[Co(NO3)(H2O)5]2+ (solvent: water), octahedral, singlet, ligand bound by 1 O; ligand, in any protonation state: nitrate by B3LYP-D4/C-PCM with 12 explicit outer waters => dav(Co–O_ligand) 1.931 Å, mean Co–O(aqua) distance 1.915 Å, number of hydrogen bonds donated to outer-sphere water molecules 9, total number of HBs accepted from the outer solvating waters 1